Computed values

| formula | method | remark | standard deviation over sites of the transition level (+1/-1) [eV] | standard deviation over sites of the transition level (+1/-1, after any downhill hop at each charge) [eV] |
|---|---|---|---|---|
| V_O filled by one H in amorphous InGaZnO4 (cooling rate = 3 K/ps) | DD-PBE0 | a learned potential made the glass; not checked against measurements; leaves out sites that trap nothing; some of its traps are shallow in r2SCAN, and may ionise in a larger cell | 0.27 | 0.21 |